According to r²SCAN + spin-orbit coupling, thiospinel CuFeRh4S8 has a magnetic anisotropy constant K of -0.050 MJ/m³ and a magnetic anisotropy ΔE of -0.075 meV per magnetic atom.
According to r²SCAN + spin-orbit coupling, RbCrV2O7 (P2/c) has a magnetic anisotropy constant K of 0.033 MJ/m³ and a magnetic anisotropy ΔE of 0.029 meV per magnetic atom.
According to r²SCAN + spin-orbit coupling, MgCr2Pd8 (C2/m) has a magnetic anisotropy constant K of 0.0010 MJ/m³ and a magnetic anisotropy ΔE of 0.0005 meV per magnetic atom.
According to r²SCAN + spin-orbit coupling, ordered MnGa0.25Al0.75 (Pmmm) has a magnetic anisotropy constant K of 0.010 MJ/m³ and a magnetic anisotropy ΔE of 0.0018 meV per magnetic atom.
At the r²SCAN + spin-orbit coupling level, Ra2AcOsO6 (Fm-3m) shows a magnetic anisotropy constant K of 0.68 MJ/m³ and a magnetic anisotropy ΔE of 0.72 meV per magnetic atom.
At the r²SCAN + spin-orbit coupling level, CrCuGa2 (P4/mmm) shows a magnetic anisotropy constant K of 0.084 MJ/m³ and a magnetic anisotropy ΔE of 0.029 meV per magnetic atom.
At the r²SCAN + spin-orbit coupling level, FePd6Ga (P4/mmm) shows a magnetic anisotropy constant K of -0.26 MJ/m³ and a magnetic anisotropy ΔE of -0.19 meV per magnetic atom.
Measurements on MnAl (phase not stated) find a magnetic anisotropy constant of 1.7 MJ/m³ (298 K). According to r²SCAN + spin-orbit coupling, MnAl (P4/nmm) has a magnetic anisotropy constant K of 0.11 MJ/m³ and a magnetic anisotropy ΔE of 0.020 meV per magnetic atom.